Simulation summary

r2SCAN+rVV10 predicts that tetragonal potassium calcium phosphide (KCaP) [P4/nmm] has a calculated energy gap of 2.2 eV.

r2SCAN predicts that cubic tetraaluminium tricarbide (Al4C3) [Fd-3m] has a calculated energy gap of 1.5 eV. Experiment gives Al4C3 (R-3m) a band gap of 3.0 eV (approximate value).

r2SCAN gives rhombohedral potassium titanium fluoride (K3TiF7) [R-3m] a calculated energy gap of 3.3 eV.

HSE06 predicts that LuSc4N5 [R-3m] has a calculated energy gap of 0.9 eV.

HSE06 gives tetragonal thallium platinum selenide (Tl2PtSe4) [I4/m] a calculated energy gap of 0.5 eV.

HSE06 gives trigonal La2GeI2 [P-3m1] a calculated energy gap of 0.7 eV.

HSE06 gives trigonal rubidium calcium magnesium chloride (Rb2CaMgCl6) [P-3m1] a calculated energy gap of 6.3 eV.

r2SCAN gives hexagonal Ca-Ac-Ni compound CaAcNi4 [P6/mmm] a calculated energy gap of 0.0 eV.

DD-r2SCANH with spin-orbit coupling gives triclinic CaAgP3O9 [P-1] a calculated energy gap of 7.2 eV.

r2SCAN gives rhombohedral Sm2MgCF4 [R-3m] (remark: 4f levels left out) a calculated energy gap of 1.4 eV.

HSE06 gives tetragonal calcium bismuth iodide (Ca2BiI) [I4_1/amd] a calculated energy gap of 1.6 eV.

HSE06+D3 predicts that trigonal ZnInIO6 [P321] has a calculated energy gap of 3.2 eV.